MnPt6Al [P4/mmm] was studied in r2SCAN, where its N_3d(EF) of Mn in states/(eV·Mn atom) equals 0.26, its N_5d(EF) of Pt in states/(eV·Pt atom) equals 0.84 and its N_3p(EF) of Al in states/(eV·Al atom) equals 0.12.